First-principles data

NaLiVO2 (Cm), +0.75% uniaxial strain along [010] by GGA-PBE → cell volume per atom 12.6 A^3/atom
AgNbS3 (R3), R3 ordering, 75% unlike pairs by GGA-PBEsol → cell volume per atom 20.0 A^3/atom
tetragonal HfO2 by SevenNet-l3i5 (machine-learned potential) → energy relative to the fluorite phase -30.00 meV per atom
Ce3TiO8 (C2/m) by r²SCAN → formation energy from the elements -3.45 eV per atom
Ga2B2N3P (P3m1) by DFT-LDA → density of states within about 0.2 eV of the Fermi energy 0.220 states/eV per atom
Bi2PbHfO6 (R-3), pressurized to 3 GPa by GGA-PBE → cell volume per atom 16.2 A^3/atom
Nb2S5 (I4/mmm) by GGA-PBEsol → ρ 2.440 g cm⁻³, average nearest-neighbor distance 2.313 angstrom, lattice parameter a 6.428 angstrom, unit cell dimension c 11.40 angstrom, average nearest-neighbor distance at the 2-coordinate S site 2.330 angstrom
LaLuO3 (P3m1) by SevenNet-l3i5+D3(BJ) (machine-learned potential) → cell volume per atom 14.4 A^3/atom